| formula | symmetry | method | volume [Å³ per atom] |
|---|---|---|---|
| Pd$_{23}$Pt$_6$Sb | I4/mmm, no. 139 | r2SCAN meta-GGA | 15.8 |